{"compound": "C24H20N6O2", "space_group": "P-1", "method": "r2SCAN+rVV10", "C44 [GPa]": 17.9, "C55 [GPa]": 4.2, "C66 [GPa]": 7.8, "C14 [GPa]": -2.5, "C15 [GPa]": 1.2, "C16 [GPa]": 1.0}
{"compound": "NaLiGe2F6", "space_group": "No. 15", "method": "DFT-r2SCAN", "electron effective mass [m₀]": 1.40}
{"compound": "Cs3Pb2Cl7", "space_group": "No. 139", "method": "r2SCAN+rVV10", "normalized first moment of the occupied Cl 3p projected density of states about the VBM [eV]": -2.61}
{"compound": "Mg5MnAu6", "space_group": "No. 71", "method": "DFT-r2SCAN", "C11 [GPa]": 159, "C12 [GPa]": 82.9, "C13 [GPa]": 42.3, "C22 [GPa]": 122, "C23 [GPa]": 85.0, "C33 [GPa]": 160}
{"compound": "FePt12Ga3", "space_group": "No. 123", "method": "DFT-r2SCAN", "computed fundamental gap including spin–orbit effects [eV]": 0.00}
{"compound": "La2PtCu", "space_group": "No. 38", "method": "DFT-r2SCAN", "C11 [GPa]": 91.6, "C12 [GPa]": 53.4, "C13 [GPa]": 63.1, "C22 [GPa]": 89.1, "C23 [GPa]": 59.2, "C33 [GPa]": 80.9}
{"compound": "Y2Cu3Au", "space_group": "No. 44", "method": "DFT-r2SCAN", "atomic volume [Å^3/atom]": 19.5}
{"compound": "Ca4PtAu3", "space_group": "No. 25", "method": "DFT-r2SCAN", "formation energy from the elements [eV/atom]": -0.89}
{"compound": "Au8Sn2Bi", "space_group": "No. 12", "system": "119Sn Mössbauer spectroscopy", "method": "DFT-r2SCAN", "isomer shift at Sn nuclei (CaSnO3 or SnO2 standard) [mm/s]": 2.24, "quadrupole splitting (QS) at the Sn site [mm/s]": 0.54, "electric field gradient Vzz at Sn [×10²¹ V/m²]": -5.89, "electric field gradient asymmetry η at the tin nucleus": 0.86}
{"compound": "AgCuZnF6", "space_group": "No. 15", "method": "r2SCAN+U", "maximum spin moment within an atomic sphere [Bohr magnetons]": 0.81, "ΔE (lowest non-altermagnetic order minus lowest altermagnetic order) [meV per magnetic atom]": -8.6}
{"compound": "Ta4Fe3Ru", "space_group": "No. 123", "method": "DFT-r2SCAN", "remark": "metallic, and in good metals electrons carry most of the heat", "bulk modulus divided by modulus of rigidity": 2.81, "compressional wave velocity [km s⁻¹]": 4.89, "transverse sound velocity [km s⁻¹]": 2.40, "average elastic wave velocity vm [km s⁻¹]": 2.70, "characteristic Debye temperature Θ [K]": 327, "amorphous limit of the lattice thermal conductivity [W m-1 K-1]": 0.89}
{"compound": "Ag3BiO3", "space_group": "I41", "method": "DFT-r2SCAN", "bulk modulus divided by modulus of rigidity": 3.44, "compressional wave velocity [km s⁻¹]": 3.19, "transverse sound velocity [km s⁻¹]": 1.46, "average elastic wave velocity vm [km s⁻¹]": 1.65, "characteristic Debye temperature Θ [K]": 195, "amorphous limit of the lattice thermal conductivity [W m-1 K-1]": 0.54}
{"compound": "PtBr2Cl6", "space_group": "No. 15", "method": "r2SCAN+rVV10", "occupation n_5d per Pt atom": 8.0, "normalized first moment of the occupied Pt 5d projected density of states about the VBM [eV]": -4.46, "occupation n_4p per Br atom": 4.9, "normalized first moment of the occupied Br 4p projected density of states about the VBM [eV]": -2.09, "occupation n_3p per Cl atom": 5.2, "normalized first moment of the occupied Cl 3p projected density of states about the VBM [eV]": -3.02}
{"compound": "La4Bi2S9", "space_group": "Pnma", "method": "r2SCAN+rVV10", "formation energy from the elements [eV/atom]": -1.84}
{"compound": "ScZn2Ga3", "space_group": "No. 65", "method": "DFT-r2SCAN", "bare intraband plasma frequency ħω_p [eV]": 6.58, "minimum principal-axis bare plasma energy ħω_p,min [eV]": 6.06, "lowest plasmon energy [eV]": 14.16, "localized surface plasmon resonance quality factor −ε1/ε2 at 633 nm": 0.24, "opaque-surface solar absorptance α_sol [%]": 31, "luminous transmittance T_lum for a 10 nm thin film [%]": 10}
{"compound": "AuSbSe", "space_group": "No. 31", "method": "r2SCAN+rVV10", "formation energy from the elements [eV/atom]": -0.11}